DFT results

| formula | symmetry | system | functional | remark | result |
|---|---|---|---|---|---|
| monoclinic La2CrMoO8 | C2, monoclinic | uniaxial strain ε = +1% along [001] | SevenNet-0 (machine-learned potential) | without LO-TO splitting | highest Γ-point phonon frequency 793 cm⁻¹ |
| Cd2Zn3S2Se3 | Imm2 | +1.5% biaxial strain in the (001) plane, other dimensions held | DFT (r2SCAN) | - | total (electronic + ionic) dielectric constant 10 |
| hexagonal La2LuScO6 | P-6m2, hexagonal | - | TASK | - | computed smallest direct gap 3.099 eV |
| tetragonal VCuAl2 | P4/mmm, tetragonal | lattice fixed to that of VPtAl2 | DFT (r2SCAN) | - | product of resistivity and electron mean free path in the ab plane 18.87 10⁻¹⁶ Ω m²; ρ0λ along c 14.87 10⁻¹⁶ Ω m² |
| Zn2HgSnS4 | Pmm2 | - | hybrid DFT (HSE06) | - | density of electronic states g(E) within roughly 0.4 eV on either side of the Fermi level 0.128 states/eV per atom |
| rhombohedral ordered InP0.6Sb0.4 | R3m, rhombohedral | - | PET-OMAD-S (machine-learned potential) | - | lowest zone-center optical phonon frequency (negative if imaginary) 27.90 cm⁻¹; direction-averaged lattice contribution to the thermal conductivity at 300 K 7.692 W m⁻¹ K⁻¹; κph(300 K) perpendicular to the c axis 8.741 W m⁻¹ K⁻¹; lattice contribution to the c-axis thermal conductivity at 300 K 5.594 W m⁻¹ K⁻¹; isotopically pure lattice thermal conductivity κ_pure at 300 K, averaged over x, y and z 7.715 W m⁻¹ K⁻¹ |
| tetragonal ScCuMnGe2 | I-4m2, tetragonal | - | PET-OMat-S (machine-learned potential) | - | enthalpy of formation -0.4 eV per atom |
| rhombohedral MgRh5 | R32, rhombohedral | - | DFT (PBEsol) | without LO-TO splitting | highest Γ-point phonon frequency 335 cm⁻¹ |
| orthorhombic Zr2AuAg | Pmmm, orthorhombic | lattice fixed to that of Zr2AuZn | HISS+SOC | - | density of electronic states g(E) within roughly 0.2 eV on either side of the Fermi level 0.677 states/eV per atom; ⟨vF⟩ 5.972 10⁵ m/s |
| cubic MgYPdRh | F-43m, cubic | - | LDA+SOC | - | computed bandgap 0.0 eV |
| monoclinic Ag2CdGeSeTe3 | Cm, monoclinic | uniaxial strain ε = +2% along [100] | vdW-DF-C09 | - | computed bandgap 0.0 eV |
| 2H-SnS2 | P-3m1 | +1.6% uniaxial strain along [11-20] | r2SCAN+rVV10 | - | volume 23 Å^3/atom |